DFT results

Within a collision-limit estimate on r²SCAN-D4//PBE0-D3(BJ), the gas-phase reaction InCl2(NH2) → InCl2 + NH2 (remark: not checked against measurements) is found to have a log10 of an upper bound on the high-pressure rate constant in s⁻¹ (200 °C) of -11.4, a log10 of an upper bound on the high-pressure rate constant in s⁻¹ (300 °C) of -6.3 and a log10 of an upper bound on the high-pressure rate constant in s⁻¹ (400 °C) of -2.8.
Within transition-state theory on ωB97M-V//r²SCAN+rVV10, tricarbonyl(trimethylenemethane)ruthenium adsorbed on a full inhibitor layer of acetylacetone (enol) (bound by Hacac + OH* → C5H7O2* + H2O; 3.3 per nm²), less one molecule per cell, on amorphous HfO<sub>2</sub> with 6.7 OH/nm² (1.19 nm² cell) (remark: not checked against measurements; one patch of a glass that a learned potential made; with estimated vibrations) is found to have a log10 of the rate constant of molecular desorption in s⁻¹ (150 °C) of 12.0.
Within transition-state theory on rev-vdW-DF2//r²SCAN+rVV10, bis(ethylcyclopentadienyl)ruthenium adsorbed on a full inhibitor layer of ethanol (bound by EtOH → C2H5O* + ½ H2; 6.7 per nm²), less one molecule per cell, on bare W(110) (1.48 nm² cell, gas at 10 Pa) (remark: not checked against measurements; the reference layer relaxed to a lower form; with estimated vibrations) is found to have a log10 of the equilibrium fractional coverage by the intact molecule, ignoring reactions (250 °C) of -10.4.
Within DFT-r2SCAN, Zr<sub>Si</sub> in alpha-quartz silica (charge 0) is found to have a Bader charge of O (one atom 3.9 Å from the defect's centre) of -1.61 e.
Within r²SCAN+rVV10, the reaction Hf* + 4 F* + 2 C2H6(g) → Hf vacancy + HfF2(C2H5)2(g) + 2 HF(g) at a top Hf atom (originally bonded to already come out onto the surface, 6.3 Å from its site, and has 6 F) on fluorinated monoclinic HfO2(-111), with 18.3 F per nm² (in a rebuilt form of the surface, 1.31 nm² cell) (remark: this method missed its lab check on which materials etch; the surface has many rebuilt forms, and lower ones may exist; the surface is metastable, as it has a lower form) is found to have an overall reaction energy per atom removed of 7.71 eV.
A V<sub>Si</sub>-P<sub>Ge</sub> pair in zinc-blende Si<sub>0.5</sub>Ge<sub>0.5</sub> (an ordered alloy, charge -2, spin 1/2, about Cs symmetry, nucleus: Si with 4 Ge at 2.40 Å, 6.24 Å from the atom with the most spin, mean of 2 alike) was studied in DFT-HSE06 (remark: the isotropic part lacks core polarization), where its isotropic ²⁹Si hyperfine coupling a equals -6.89 MHz and its axial ²⁹Si hyperfine coupling b (A∥ = a + 2b) equals -1.00 MHz.
gaseous HfEt4 was studied in PBE0-D3(BJ), where its Hf-C distance (centre to ligand) equals 2.208 Å, its intrinsic atomic orbital charge on the central Hf equals 1.51 e and its Bader charge on the central Hf equals 2.26 e.
a 5-layer stack of WS2 in AbA BcB CbC AcA CbC stacking (sites lettered from the bottom, anions in capitals) was studied in DFT (LDA) (remark: not checked against measurements), where its valence band maximum relative to the vacuum above equals -5.305 eV and its conduction band minimum relative to the vacuum above equals -4.353 eV.
Within r²SCAN + T-matrix and Boltzmann transport, Na<sub>Al</sub> in α-alumina (R-3c, #167) (charge -2, no free-carrier scattering, averaged over directions) (remark: this method missed its lab check on dopants that give free carriers; the defect's scattering is probably a little low) is found to have a lattice thermal conductivity at 300 K (1e17 defects/cm³) of 39.5 W/(m K), a lattice thermal conductivity at 300 K (1e18 defects/cm³) of 39.4 W/(m K), a lattice thermal conductivity at 300 K (1e19 defects/cm³) of 38.8 W/(m K), a lattice thermal conductivity at 300 K (1e20 defects/cm³) of 34.0 W/(m K) and a lattice thermal conductivity at 300 K (1e21 defects/cm³) of 21.2 W/(m K).
gaseous GaMe2(CH2Ph) was studied in PBE0-D3(BJ), where its shortest Ga-C distance (centre to ligand) equals 1.961 Å, its longest Ga-C distance (centre to ligand) equals 1.989 Å, its intrinsic atomic orbital charge on the central Ga equals 0.93 e and its Bader charge on the central Ga equals 1.31 e.
Within harmonic transition-state theory on RPBE//rev-vdW-DF2, the reaction H2O* + I* → HI* + OH* on Si-terminated PtSi(011) (axes b < a < c) is found to have a log10 of the forward rate constant in s⁻¹ (200 °C, per site at unit coverages) of 7.3, a log10 of the forward rate constant in s⁻¹ (300 °C, per site at unit coverages) of 8.2, a log10 of the forward rate constant in s⁻¹ (400 °C, per site at unit coverages) of 8.8 and a log10 of the backward rate constant in s⁻¹ (300 °C, per site at unit coverages) of 9.3.
Within PBE0-D3(BJ), the gas-phase reaction AlH2(OtBu) → AlH2 + OtBu (remark: not checked against measurements) is found to have a bond dissociation enthalpy at 298 K of 461.3 kJ/mol and a reaction entropy at 298 K and 1 bar of 162 J/(mol K).
Within r²SCAN-D4//ωB97X-D3(BJ), the gas-phase dissociative ionization e⁻ + AcOtBu → CH3C(O)OC(CH3)2⁺ + CH3 + 2 e⁻ (parent molecule: tert-butyl acetate) is found to have a thermochemical threshold energy at 0 K of 9.67 eV.
Pinacolborane adsorbed on clean ruthenium (0001) surface (1.01 nm² cell) was studied in r²SCAN+rVV10, where its change in the cell's dipole moment on adsorption (positive if its positive end points outward) equals -0.05 e Å, its change in work function on adsorption equals 0.08 eV, its zero-point correction to the adsorption energy equals -0.07 eV and its harmonic entropy of adsorption (250 °C, 1 bar) equals -151 J/(mol K).
Within CCSD(T)//ωB97X-D3(BJ), Mg(OH)(g) + e⁻ → Mg(g) + OH⁻(g) (remark: not checked against measurements) is found to have a thermochemical threshold energy at 0 K of 1.33 eV.
Within rev-vdW-DF2, CH3 adsorbed on Al-terminated θ-CuAl2(001) precovered with 8.2 N per nm² (1.46 nm² cell) (remark: the surface itself rearranges; the search may have missed a lower arrangement of the layer; may include a further rebuilding of the surface) is found to have a shortest bond from adsorbate C to surface Al of 2.10 Å and a longest C-H bond length within the adsorbate of 1.11 Å.
Within r²SCAN-D4//ωB97X-D3(BJ), dissociative electron capture by gaseous IF<sub>5</sub> to give IF<sub>4</sub>⁻ and atomic fluorine (remark: not checked against measurements) is found to have a thermochemical threshold energy at 0 K of -0.76 eV.
The reaction Mo(MeCp)(CO)2(NO) → O* + C8H7MoNO2* (Mo(MeCp)(CO)2(NO) = dicarbonyl(methylcyclopentadienyl)(nitrosyl)molybdenum) at a full inhibitor layer of acetic acid (bound by AcOH → C2H3O2* + ½ H2; 5.6 per nm²), less one molecule per cell, on bare (100) face of TiN (1.78 nm² cell, gas at 10 Pa) was studied in transition-state theory on r²SCAN+rVV10 (remark: not checked against measurements; its electronic state is in doubt; with estimated vibrations), where its log10 of the net rate per site in s⁻¹, ignoring competing reactions (150 °C) equals 4.2, its log10 of the net rate per site in s⁻¹, ignoring competing reactions (250 °C) equals 4.1 and its log10 of the net rate per site in s⁻¹, ignoring competing reactions (350 °C) equals 3.5.
V_O in amorphous In-Ga-O (In:Ga = 1:5 at. ratio) (180-atom sample no. 2) was studied in HSE06 (relaxed in HSE06) (remark: a learned potential made the glass; not checked against measurements), where its long-range migration barrier from the deepest site (charge +2) equals 1.46 eV.
Within r²SCAN+rVV10, Hf<sub>0.5</sub>Zr<sub>0.5</sub>O<sub>2</sub>:Al,Ga (antipolar Pbca, Al = 3.12% of cations, Ga = 3.12% of cations, compensating V_O = 1.56% of O sites) (stress-free, one quasi-random Hf15Zr15AlGaO63 cell) (remark: not checked against measurements) is found to have a computed band gap (counting any defect levels) of 4.16 eV.
Within transition-state theory on HSE06-D3(BJ)//r²SCAN+rVV10, the reaction O-H* + HfCl4 → O-HfCl3* + HCl at a full inhibitor layer of aniline (bound by aniline + OH* → C6H6N* + H2O; 2.7 per nm²) on a-MoO<sub>3</sub> with 4.1 OH/nm² (Mo native oxide model) (1.46 nm² cell, gas at 10 Pa) (remark: not checked against measurements; from a constrained structure, not a true saddle; one patch of a glass that a learned potential made; with estimated vibrations) is found to have a Arrhenius activation energy of the reaction from the adsorbed state (250 °C) of 0.75 eV, a log10 of the rate constant of the reaction from the adsorbed state in s⁻¹ (250 °C) of 5.9 and a log10 of the reaction probability per collision (250 °C) of 0.0.
the aqueous cleavage of the Sn-O bond of Sn(CH3)(OH)2-OSn(OH)2CH3 (a cluster model of a tin-oxo resist) by HF2⁻ with NH4⁺ (3 further explicit waters, etchant at 1 mol/L, its parts already together, a path on which the metal first binds the new group) was studied in LC-ωPBE-D3(BJ)/SMD//B3LYP-D4 (remark: this method missed its lab check; includes the metal's uptake of water; the metal may hold too few waters; forms with a further bridge, which can be much lower, were left out), where its Gibbs energy of the third intermediate relative to the separated reactants (with the bond whole and a new group other than water on the metal, 25 °C) equals -40.3 kJ/mol, its Gibbs energy of the fourth transition state relative to the separated reactants (Sn-O breaks, 25 °C) equals -23.0 kJ/mol and its Gibbs energy of the product complex relative to the separated reactants (25 °C) equals -35.5 kJ/mol.
Within DFT-r2SCAN, an O atom (bonded to 1 In, 1 Ga and 1 Zn; 3.58 Å from the defect) at an O vacancy (charge 0; the missing O was bonded to 2 In and 2 Ga; nearest metals Ga at 1.7 Å, In at 1.8 Å, In at 2.4 Å, Ga at 2.5 Å and In at 3.3 Å) in InGaZnO<sub>4</sub> in a low-density amorphous state at 5.53 g/cm³ (remark: such values missed their lab check; a learned potential made the glass) is found to have a quadrupole coupling C_Q of ¹⁷O of 4.98 MHz and a field-gradient asymmetry η of 0.53.
Within RPBE on r²SCAN+rVV10 geometries, one Al atom adsorbed on 4% biaxially tensile-strained free-standing pristine monolayer 1H-MoS<sub>2</sub> (remark: not checked against measurements) is found to have a barrier to pass through the sheet from where it lands of 2.38 eV.